At the HSE level, WMo5N6 [R32] shows a density of states within about 0.4 eV of the Fermi level of 0.444 states/eV per atom.